{"compound": "reaction Rh(EtCp)(chd)* → Rh(cyclo[CH2CHCHCHCHCH])(EtCp)* + H* on Rh(111) precovered with 7.6 O per nm²", "system": "1.57 nm² cell, chd: 1,3-cyclohexadiene", "method": "harmonic transition-state theory on RPBE//rev-vdW-DF2", "remark": "the layer has a lower arrangement that the search missed; counts from the reactant's rearranged layer; the top may be too high, as its layer is in a higher form than the reactant's; the search may have missed a lower arrangement of the layer; any barrier to entering the layer is left out; may be too fast, as any rise to the separated fragments isn't counted", "log10 of the reactive sticking probability at 300 °C, assuming no blocking by the layer": -9.2}
{"compound": "reaction SiCl4* → SiCl3* + Cl* on Si-terminated IrSi(011) (axes b < a < c) precovered with 3.8 PF3 per nm²", "system": "A = 1.57 nm²", "method": "harmonic transition-state theory on RPBE//rev-vdW-DF2", "remark": "may be too fast, as any rise to the separated fragments isn't counted", "log10 of the reactive sticking probability at 300 °C, assuming no blocking by the layer": -28.0}
{"compound": "reaction Si3H8* → SiH3SiH2* + SiH3* on Si-terminated MnP-type RhSi(011) (axes b < a < c) precovered with 4.4 PF3 per nm²", "system": "A = 1.58 nm²", "method": "harmonic transition-state theory on RPBE//rev-vdW-DF2", "remark": "only an estimate, as no saddle converged", "log10 of the reactive sticking probability at 300 °C, assuming no blocking by the layer": -19.9}
{"compound": "the reaction HCOOH* → HCOO* + H* on Mo(110) precovered with 2.3 acac per nm²", "system": "1.75 nm² cell, acac: acetylacetonate", "method": "harmonic transition-state theory on optB88-vdW//rev-vdW-DF2", "remark": "the same calculation in rev-vdW-DF2 missed its lab check on clean surfaces' barriers; the layer has a lower arrangement that the search missed; any barrier to entering the layer is left out", "log10 of the reactive sticking probability at 300 °C, assuming no blocking by the layer": 0.0}
{"compound": "CH3CH2I(ads) → CH3CHI(ads) + H(ads) on Ru(0001) with 1.3 nm⁻² of preadsorbed 2,3-dimethylbutadiene", "system": "1.59 nm² cell, dmbd: 2,3-dimethylbutadiene", "method": "harmonic transition-state theory on optB88-vdW//rev-vdW-DF2", "remark": "the same calculation in rev-vdW-DF2 missed its lab check on clean surfaces' barriers; any barrier to entering the layer is left out; only an estimate, as no saddle converged; further bonds break past the saddle", "log10 of the reactive sticking probability at 300 °C, assuming no blocking by the layer": -5.1}
{"compound": "cleavage of Ta(CH3)3Cl2* into Ta(CH2)(CH3)2Cl2* + H* on an Al3Ta(110) slab terminated by Al and pre-covered by 7.2 CH3 per nm²", "system": "A = 1.4 nm²", "method": "harmonic transition-state theory on RPBE//rev-vdW-DF2", "remark": "the layer has a lower arrangement that the search missed; a lower path may have been missed; may be too fast, as any rise to the separated fragments isn't counted", "log10 of the reactive sticking probability at 300 °C, assuming no blocking by the layer": -32.1}
{"compound": "the reaction HCOOH* → HCO* + OH* on Ir(211) precovered with 1.6 acac per nm²", "system": "1.82 nm² cell, acac: acetylacetonate", "method": "harmonic transition-state theory on rev-vdW-DF2", "remark": "this method missed its lab check on clean surfaces' barriers; the layer has a lower arrangement that the search missed; counts from the reactant's rearranged layer; the top may be too high, as its layer is in a higher form than the reactant's; the search may have missed a lower arrangement of the layer; any barrier to entering the layer is left out", "log10 of the reactive sticking probability at 300 °C, assuming no blocking by the layer": -1.9}
{"compound": "SiH3N(CH3)2(ad) → SiH2N(CH3)2(ad) + H(ad) on Ni/Si-terminated NiSi(111) precovered with N(CH3)2 at 3.5 × 10¹⁴ cm⁻²", "system": "A = 1.16 nm²", "method": "harmonic transition-state theory on r²SCAN+rVV10//rev-vdW-DF2", "remark": "the same calculation in rev-vdW-DF2 missed its lab check on clean surfaces' barriers; the barrier may be far too high, as the path may not begin at the reactant's lowest pose; getting through the layer probably has a higher barrier; may be too fast, as any rise to the separated fragments isn't counted", "log10 of the reactive sticking probability at 300 °C, assuming no blocking by the layer": -4.1}
{"compound": "Al(CH3)2Cl* → Al(CH3)2* + Cl* on F-precovered Al/Ir-terminated IrAl(110) (9.8 F/nm²)", "system": "A = 1.02 nm²", "method": "harmonic transition-state theory on optB88-vdW//rev-vdW-DF2", "remark": "the same calculation in rev-vdW-DF2 missed its lab check on clean surfaces' barriers; the layer has a lower arrangement that the search missed; the saddle has no imaginary mode on a rigid slab; the surface itself rearranges; the layer rearranges into a higher form than its reference, and a lower one may exist; the search may have missed a lower arrangement of the layer; may include a further rebuilding of the surface; may be too fast, as any rise to the separated fragments isn't counted", "log10 of the reactive sticking probability at 300 °C, assuming no blocking by the layer": 0.0}
{"compound": "the reaction SiHCl3* → SiCl3* + H* on Si-terminated tetragonal MoSi2(112) precovered with 8.1 CO per nm²", "system": "1.24 nm² cell", "method": "harmonic transition-state theory on RPBE//rev-vdW-DF2", "remark": "the layer has a lower arrangement that the search missed; the surface itself rearranges; counts from the reactant's rearranged layer; the top may be too high, as its layer is in a higher form than the reactant's; may include a further rebuilding of the surface; any barrier to entering the layer is left out; only an estimate, as no saddle converged; may be too fast, as any rise to the separated fragments isn't counted", "log10 of the reactive sticking probability at 300 °C, assuming no blocking by the layer": -12.6}
{"compound": "Cl loss from SiCl4* to give SiCl3* and Cl* on the Si-terminated (112) facet of tetragonal-phase WSi2 already carrying 6.4 Br adatoms per nm²", "system": "A = 1.24 nm²", "method": "harmonic transition-state theory on optB88-vdW//rev-vdW-DF2", "remark": "the same calculation in rev-vdW-DF2 missed its lab check on clean surfaces' barriers; the layer has a lower arrangement that the search missed; the surface itself rearranges; counts from the reactant's rearranged layer; the top may be too high, as its layer is in a higher form than the reactant's; may be too fast, as any rise to the separated fragments isn't counted", "log10 of the reactive sticking probability at 300 °C, assuming no blocking by the layer": -17.0}
{"compound": "reaction Si3H8* → SiH3SiH2SiH2* + H* on Si-terminated C54-TiSi2(111) precovered with 3.9 (Cp) per nm²", "system": "A = 1.82 nm²", "method": "harmonic transition-state theory on rev-vdW-DF2", "remark": "this method missed its lab check on clean surfaces' barriers; the layer has a lower arrangement that the search missed; the barrier may be too high, as the path starts above the reactants' lowest state; the barrier may be too low, as DFT didn't follow the whole path", "log10 of the reactive sticking probability at 300 °C, assuming no blocking by the layer": -15.8}